Formula, Space group, System, Method, Remark, Result
monoclinic ordered Cs2Cd0.5Zn0.5Sn, "C2/m, monoclinic", -, GGA-PBEsol, without LO-TO splitting, highest optical phonon frequency at Γ 218 cm-1
tetragonal magnesium hafnate (MgHfO3), "P4mm, tetragonal", -, PBE0, -, calculated energy band gap 4.22 eV
Cs4RhO4, C2/m, -, GGA-PBEsol, doubtful, hole effective mass (harmonic mean over directions) 2.388 mₑ
tetragonal dimercury difluoride (HgF), "I4/mmm, tetragonal", -, evGW0@PBEsol, -, calculated energy band gap 3.43 eV
tetragonal MgGeO2, "I4mm, tetragonal", -, HSE06+D3(BJ), -, ΔHf -1.84 eV atom⁻¹
monoclinic ordered Ba0.5Sr0.5GeSe2, "P2/m, monoclinic", constrained to the BaSrSn2Se4 lattice, r²SCAN, -, electron effective mass 0.26 mₑ
Rb5AgO2S, P4/mmm, -, r²SCAN-L, -, ΔHf -1.07 eV atom⁻¹
rhombohedral zinc tin trioxide (ZnSnO3), "R32, rhombohedral", -, PBEsol+D3(BJ), -, hole effective mass (harmonic mean over directions) 1.631 mₑ; G_VRH 61.71 GPa; Hill-averaged Young's modulus 165.4 GPa; single-crystal elastic constant C11 280.7 GPa; single-crystal elastic constant C12 156.8 GPa
niggliite (PtSn), -, +0.75% isotropic strain within the (11-20) plane, r²SCAN, -, strain perpendicular to the (11-20) plane -0.908 %
hexagonal LuIn2, "P6/mmm, hexagonal", -, SCAN+rVV10, -, volume per atom 23.4 Å³ per atom
orthorhombic BiAsTe, "Pnma, orthorhombic", -, HSE, -, calculated smallest direct gap 0.693 eV
tetragonal Sr2Sc2O5, "P4/mmm, tetragonal", -2.25% isotropic strain within the (100) plane, HSE, -, volume per atom 14.1 Å³ per atom
rhombohedral elemental selenium (Se), "R-3m, rhombohedral", under 8 GPa pressure, r²SCAN+D3(BJ), -, volumetric change -17.52 %
β-indium sesquiselenide, "R-3m, rhombohedral", -, LDA (VWN), -, electronic DOS in a window of about ±0.2 eV centered on the Fermi energy 0.152 states/eV per atom
cubic MgLa3Fe, "Pm-3m, cubic", -, GGA-PBEsol, -, volume per atom 29.1 Å³ per atom
cubic tungsten(VI) sulfide (WS3), "Pm-3m, cubic", +0.5% axial strain in the [111] direction, GGA-PBEsol, "doubtful: the k-mesh, or the interpolation on it, may be too coarse", energy relative to the unstrained structure 0.126 meV/atom; longitudinal stress in uniaxial tension (+) or compression (−) 0.345 GPa